Simulation summary

Formula & Space group & System & Theory & Result \\
\hline
C54 titanium disilicide & - & niobium on the titanium site (Nb$_{\mathrm{Ti}}$), 1/12 substitution & PBEsol & density of states within about 0.4 eV of the Fermi level 0.334 states/eV per atom \\
CdSiO3 & C2/m & (100) surface, 6.7 Å film & SevenNet-l3i5+D3(BJ) (machine-learned potential) & surface energy 0.34 J/m2 \\
W$_2$Se$_3$S & Cm & 2D form, 2-layer-thick film & SevenNet-0+D3(BJ) (machine-learned potential) & cleavage energy 0.54 J/m2 \\
In$_2$SbCl & P-6m2 & 2D form, 3-layer-thick film & HSE06 & calculated band gap 0.00 eV \\